Calculated properties

Crystal; Case; Theory; Remark; Electron barrier Φe at the interface with negative bound polarization charge [eV]; n-type SBH (polarization into the interface) [eV]; Hole SBH at the interface on the tail side of the polarization vector [eV]; φBp at the interface where P points from the film into the electrode [eV]
short-circuited Mo(110)/Hf0.5Zr0.5O2(001)/Mo(110) capacitor with a polar Pca2_1 film; ordered-alloy slab of 8 cation planes, bcc Mo strained to fit the slab, abrupt single-domain approximation, all terminating cations at the upper interface exchanged for Sc with 1/2 O taken out there for each, upward polarization with respect to cubic fluorite; HSE06 band edges on the r2SCAN+rVV10 line-up; "this method missed its lab check; the film became distorted at an interface"; 1.91; 1.22; 3.84; 4.52